| Crystal | Space group | Method | Result |
|---|---|---|---|
| rhombohedral UCo5 | R-3m | DFT (r2SCAN) | average Bader charge of U 1.24 e; average Bader charge of Co -0.25 e |
| hexagonal BiTeCl | P6_3mc | r2SCAN+rVV10 | average Bader charge of Bi 1.07 e; average Bader charge of Te -0.39 e; average Bader charge of Cl -0.68 e |